Calculated properties

BaAu₂GaSi [P4/nmm], (100) slab, d_slab = 6.8 Å by PBEsol → surface energy γ 0.9 J/m2